DFT results

DFT-PBEsol gives a slab cut parallel to the (001) plane of Li$_4$NH (about 10 Å thick, with copper in place of the outermost lithium) a valence band maximum below the vacuum level of 4.62 eV.